Formula  Case  Theory  Remark  Result
SiCl₄/W(110)  -  rev-vdW-DF2  -  zero-point energy change on adsorption 0 eV; net Bader charge on the adsorbate -0.17 e; work function change on adsorption (one adsorbate per 1.14 nm²) -0.84 eV; highest harmonic wavenumber of the adsorbate 572 cm-1
AlH2(N(CH3)2) adsorbed on Al-terminated θ-CuAl2(001)  -  rev-vdW-DF2  some starts fell apart, so it may be short-lived  zero-point energy change on adsorption 0.05 eV; work function change on adsorption (one adsorbate per 1.46 nm²) -0.22 eV; highest harmonic wavenumber of the adsorbate 3000 cm-1
cyclo[CH(SiI3)CHCHCHCH] adsorbed on Si-terminated C49-TiSi2(021) (axes a < c < b)  -  rev-vdW-DF2  -  zero-point energy change on adsorption 0.02 eV; net Bader charge on the adsorbate -1.10 e; work function change on adsorption (one adsorbate per 1.36 nm²) -0.37 eV; highest harmonic wavenumber of the adsorbate 3080 cm-1
CH3Br adsorbed on Si-terminated Mo3Si(110)  -  rev-vdW-DF2  -  zero-point energy change on adsorption 0.02 eV; net Bader charge on the adsorbate 0.01 e; work function change on adsorption (one adsorbate per 1.35 nm²) -0.54 eV; highest harmonic wavenumber of the adsorbate 3103 cm-1
Ni(PF₃)₄* on Al/Ni-terminated NiAl(110)  -  rev-vdW-DF2  -  zero-point energy change on adsorption 0.01 eV; net Bader charge on the adsorbate -0.12 e; work function change on adsorption (one adsorbate per 1.64 nm²) -0.06 eV; highest harmonic wavenumber of the adsorbate 896 cm-1
NiCp2 adsorbed on Si-terminated NiSi2(111)  -  rev-vdW-DF2  -  zero-point energy change on adsorption 0.04 eV; net Bader charge on the adsorbate -0.92 e; work function change on adsorption (one adsorbate per 1.54 nm²) -0.46 eV; highest harmonic wavenumber of the adsorbate 3158 cm-1
Ru(acac)3 adsorbed on Al-terminated RuAl(100)  acac: acetylacetonate  rev-vdW-DF2  -  zero-point energy change on adsorption -0.05 eV; net Bader charge on the adsorbate -2.57 e; work function change on adsorption (one adsorbate per 1.61 nm²) -0.18 eV; highest harmonic wavenumber of the adsorbate 3103 cm-1
SiI₄ adsorbed on Si-terminated PtSi(011) (axes b < a < c)  -  rev-vdW-DF2  a pose with a barely broken bond is lower; some starts fell apart, so it may be short-lived  zero-point energy change on adsorption 0.01 eV; net Bader charge on the adsorbate -0.02 e; work function change on adsorption (one adsorbate per 1.58 nm²) -0.16 eV; highest harmonic wavenumber of the adsorbate 384 cm-1
SiBr4 adsorbed on Si-terminated hexagonal MoSi2(10-11)  -  rev-vdW-DF2  -  zero-point energy change on adsorption 0.02 eV; net Bader charge on the adsorbate -0.02 e; work function change on adsorption (one adsorbate per 1.07 nm²) -0.19 eV; highest harmonic wavenumber of the adsorbate 473 cm-1
AlClF₂ on the γ-TiAl(110) surface terminated by Al  -  rev-vdW-DF2  -  zero-point energy change on adsorption 0.01 eV; net Bader charge on the adsorbate -1.20 e; work function change on adsorption (one adsorbate per 1.37 nm²) 0.58 eV; highest harmonic wavenumber of the adsorbate 497 cm-1
HCN adsorbed on Si-terminated MnP-type RhSi(011) (axes b < a < c)  -  rev-vdW-DF2  -  zero-point energy change on adsorption 0.06 eV; net Bader charge on the adsorbate -0.81 e; work function change on adsorption (one adsorbate per 1.58 nm²) 0.14 eV; highest harmonic wavenumber of the adsorbate 2927 cm-1
CH3CCH adsorbed on Rh(211)  -  rev-vdW-DF2  -  zero-point energy change on adsorption 0.04 eV; net Bader charge on the adsorbate -0.30 e; work function change on adsorption (one adsorbate per 1.07 nm²) -0.33 eV; highest harmonic wavenumber of the adsorbate 2998 cm-1
CH3 adsorbed on Si-terminated ZrSi2(021) (axes c < a < b)  -  rev-vdW-DF2  -  zero-point energy change on adsorption 0.15 eV; net Bader charge on the adsorbate -0.67 e; work function change on adsorption (one adsorbate per 0.92 nm²) -0.37 eV; highest harmonic wavenumber of the adsorbate 3025 cm-1
SiH₂F₂ adsorbed on Si-terminated IrSi(011) (axes b < a < c)  -  rev-vdW-DF2  some starts fell apart, so it may be short-lived  zero-point energy change on adsorption 0.01 eV; net Bader charge on the adsorbate -0.05 e; work function change on adsorption (one adsorbate per 1.57 nm²) 0.26 eV; highest harmonic wavenumber of the adsorbate 2211 cm-1
SiF3I adsorbed on Ni-terminated δ-Ni2Si(100) (axes b < a < c)  -  rev-vdW-DF2  -  zero-point energy change on adsorption 0.01 eV; net Bader charge on the adsorbate 0.05 e; work function change on adsorption (one adsorbate per 1.05 nm²) -0.48 eV; highest harmonic wavenumber of the adsorbate 954 cm-1
O₃/Ir(211)  -  rev-vdW-DF2  a stray imaginary mode, so a lower structure may lie near; some starts fell apart, so it may be short-lived  zero-point energy change on adsorption -0.01 eV; net Bader charge on the adsorbate -0.73 e; work function change on adsorption (one adsorbate per 1.09 nm²) 0.31 eV; highest harmonic wavenumber of the adsorbate 745 cm-1
CH2CHOH adsorbed on Co(0001)  -  rev-vdW-DF2  -  zero-point energy change on adsorption -0.01 eV; net Bader charge on the adsorbate -0.35 e; work function change on adsorption (one adsorbate per 0.85 nm²) -0.82 eV; highest harmonic wavenumber of the adsorbate 3522 cm-1
cyclo[C(CH(CH₃)₂)CH₂CH₂C(CH₃)CHCH] adsorbate on the (101̄5) surface of ruthenium  -  rev-vdW-DF2  -  zero-point energy change on adsorption -0.08 eV; net Bader charge on the adsorbate -0.26 e; work function change on adsorption (one adsorbate per 1.69 nm²) -0.77 eV; highest harmonic wavenumber of the adsorbate 3040 cm-1
CH3Cl adsorbed on Al-terminated Al3Ta(110)  -  rev-vdW-DF2  -  zero-point energy change on adsorption 0.02 eV; net Bader charge on the adsorbate -0.06 e; work function change on adsorption (one adsorbate per 1.4 nm²) -0.41 eV; highest harmonic wavenumber of the adsorbate 3091 cm-1
SiI₃CH₃ bound to the Si-terminated (210) face of TiSi (unit cell with b < c < a)  -  rev-vdW-DF2  an adsorbate has partly split; some starts fell apart, so it may be short-lived  zero-point energy change on adsorption -0.01 eV; net Bader charge on the adsorbate -0.81 e; work function change on adsorption (one adsorbate per 0.97 nm²) -0.31 eV; highest harmonic wavenumber of the adsorbate 3043 cm-1
CH3C(CH2)CH3 adsorbed on Mo(321)  -  rev-vdW-DF2  -  zero-point energy change on adsorption -0.03 eV; net Bader charge on the adsorbate -0.57 e; work function change on adsorption (one adsorbate per 1.11 nm²) -0.30 eV; highest harmonic wavenumber of the adsorbate 2992 cm-1
SiH₂F₂ adsorbed at the Ru/Si-terminated (110) face of CsCl-type RuSi  -  rev-vdW-DF2  some starts fell apart, so it may be short-lived  zero-point energy change on adsorption -0.04 eV; net Bader charge on the adsorbate 0.01 e; work function change on adsorption (one adsorbate per 0.97 nm²) 0.30 eV; highest harmonic wavenumber of the adsorbate 1764 cm-1
Al(CH₃CH(CH₂)CH₃)2Br* on Al-terminated Al₃Ti(110)  -  rev-vdW-DF2  some starts fell apart, so it may be short-lived  zero-point energy change on adsorption 0 eV; net Bader charge on the adsorbate -0.93 e; work function change on adsorption (one adsorbate per 1.87 nm²) -0.09 eV; highest harmonic wavenumber of the adsorbate 3001 cm-1
cyclo[CH(CH2CH3)CH2CH2CH2CH2] adsorbed on Ni(111)  -  rev-vdW-DF2  -  zero-point energy change on adsorption -0.07 eV; net Bader charge on the adsorbate -0.03 e; work function change on adsorption (one adsorbate per 0.85 nm²) -0.69 eV; highest harmonic wavenumber of the adsorbate 3007 cm-1